compound, symmetry, system, method, remark, result
Ag, "Fm3̄m, No. 225", "in shear on (001) along [100], other stresses relaxed", DFT-r2SCAN, -, "minimum phonon frequency over q-points commensurate with a small supercell at a shear strain of 10.5% (excluding acoustic modes at Γ, imaginary given as negative) 0.76 THz"
Si₃N₄, "P6₃/m, No. 176", "β-Si3N4-type structure, in compression along [10-10], other stresses relaxed", HSE06 on r2SCAN geometries, not checked against measurements, ideal compressive strength (estimated at the r2SCAN peak strain) 30.5 GPa
SiI₃CH₃ surface species on tetragonal MoSi₂(110) with Mo and Si in the outermost layer, -, -, rev-vdW-DF2, this method missed its lab check, "ΔE_ads (negative for stable adsorption) -2.92 eV; E_f (vs. CH₄(g), SiH₄(g), HI(g), H₂(g)) -4.88 eV"
Fe2P-type Pt2Ge, P-62m, r2SCAN structure, DFT-HSE06, -, "(ρ₀λ)_a, constant mean free path 28.5 ×10⁻¹⁶ Ω m²; product of bulk resistivity and electron mean free path for current along c, with constant mean free path 14.6 ×10⁻¹⁶ Ω m²; ρλ (constant λ, from direction-averaged σ) 21.6 ×10⁻¹⁶ Ω m²"
gaseous Zr(OEt)3, -, name: triethoxozirconium, binary-encounter-Bethe (BEB) theory on Hartree-Fock orbitals with an ωB97M-V threshold, not checked against measurements; Hartree-Fock's electronic state may differ from DFT's, total ionisation cross section σ_ion for 8 eV electrons 0.518 Å²; total ionisation cross section σ_ion for 10 eV electrons 0.958 Å²; total ionisation cross section σ_ion for 12 eV electrons 1.44 Å²; total ionisation cross section σ_ion for 15 eV electrons 3.38 Å²; total ionisation cross section σ_ion for 20 eV electrons 8.34 Å²; total ionisation cross section σ_ion for 30 eV electrons 16.1 Å²
bare W(110), -, "reaction Mo(MeCp)(CO)2(NO) → Mo(MeCp)(CO)(NO)* + CO* (Mo(MeCp)(CO)2(NO) = dicarbonyl(methylcyclopentadienyl)(nitrosyl)molybdenum), 1.13 nm² cell", optB88-vdW//r2SCAN+rVV10, r2SCAN+rVV10 missed its lab check on barriers; the adsorbed molecule has a nearly broken bond, activation barrier relative to the adsorbed state 0.43 eV
bixbyite In₂O₃, -, "migration of the copper interstitial, path: the lowest for long-range travel, charge +1", DFT-r2SCAN, not checked against measurements, "diffusion energy barrier 0.39 eV; ΔVm (> 0 if the migration barrier rises under compression) -0.7 Å^3; dE_m/dε for in-plane biaxial strain, (001) plane (ε > 0 in tension, min. over orientations) -2 meV/%; rate of change of the diffusion barrier with equibiaxial tensile strain in the (001) plane, highest value over orientations 22 meV/%; lowest (signed) strain coefficient of the migration energy among orientations, under uniaxial tension along [110] -20 meV/%; highest change in migration barrier per unit tensile strain over all orientations, uniaxial stress along [110] 34 meV/%"
tBuOH adsorbed on bare Co(0001), -, "coverage 1.19 per nm², intact", vdW-DF2, the same calculation in r2SCAN+rVV10 missed its lab check, binding energy to the surface (negative if bound) -0.53 eV
oxidative addition reaction RhCl(CO) + HI → RhHClI(CO) in the gas phase, -, -, CCSD(T)//ωB97X-D3(BJ), the same calculation in ωB97M-V missed its lab check on transition metals' reaction enthalpies, ΔH_rxn at 298 K -151.1 kJ mol⁻¹
a-InGaZnO₄ (cooling rate 3 K/ps), -, "Zn atom (bonded to 4 O; 3.49 Å from the defect) at an O vacancy holding one H (charge +1; as H on metal; the missing O was bonded to 2 Ga and 1 Zn; nearest metals Ga at 1.7 Å, Zn at 1.8 Å, Ga at 2.1 Å, Zn at 3.6 Å and In at 3.6 Å)", HSE06 on r2SCAN geometries, such values missed their lab check; a learned potential made the glass; includes a lasting rearrangement of the glass, zinc-67 quadrupolar coupling C_Q 27.4 MHz
the (21-34) twin boundary in hcp Ti, -, -, DFT-r2SCAN, r2SCAN puts another bulk phase lower; the boundary is a wide layer, "radius of the largest interstitial hole, to the nearest nucleus 2.05 Å"
"alpha-cristobalite SiO₂ (101) surface, single silanol coverage 4.9 /nm²", -, "reaction O-SiH2(NEt2)* + H2O + H2O → O-SiH2(OH)* + HNEt2 + H2O (co-reactant's ligand exchange; following O-H* + SiH2(NEt2)2 → O-SiH2(NEt2)* + HNEt2; the grafted Si is bonded to one O of the surface), 1.63 nm² cell", transition-state theory on ωB97M-V//r2SCAN+rVV10, r2SCAN+rVV10 missed its lab check on barriers; a higher saddle may lie on the way, common logarithm of the rate constant in s⁻¹ for the adsorbed reactant to cross the barrier at 100 °C -2.2; common logarithm of the rate constant in s⁻¹ for the adsorbed reactant to cross the barrier at 200 °C 0.6; common logarithm of the rate constant in s⁻¹ for the adsorbed reactant to cross the barrier at 300 °C 2.3; common logarithm of the rate constant in s⁻¹ for the adsorbed reactant to cross the barrier at 400 °C 3.6